DFT results

rev-vdW-DF2 predicts that SiF2CH3* on Si-terminated NbSi2(10-12) has a net Bader charge on the adsorbate of -0.11 e, a work function change on adsorption (one adsorbate per 1.53 nm²) of -0.14 eV and a highest harmonic wavenumber of the adsorbate of 3032 cm-1.
r2SCAN+rVV10 gives SiMe3(NHSiMe3) adsorbed on TiN(111), with a full layer of O in the places of the next N, and H on one O in three (molecular adsorption, coverage 0.62 nm⁻²) (remark: an idealized termination) a net Bader charge on the adsorbate of 0.06 e and a work function change on adsorption of -0.07 eV.
rev-vdW-DF2 predicts that CH3C(C)CHC(CH3)CO on Ru(0001) has a net Bader charge on the adsorbate of -1.09 e, a work function change on adsorption (one adsorbate per 1.02 nm²) of -0.71 eV and a highest harmonic wavenumber of the adsorbate of 3015 cm-1.
r2SCAN+rVV10 gives CH4/GaN(10-10), clean surface (molecular adsorption, coverage 1.01 nm⁻²) a net Bader charge on the adsorbate of 0.00 e and a vacuum level shift on adsorption of -0.30 eV.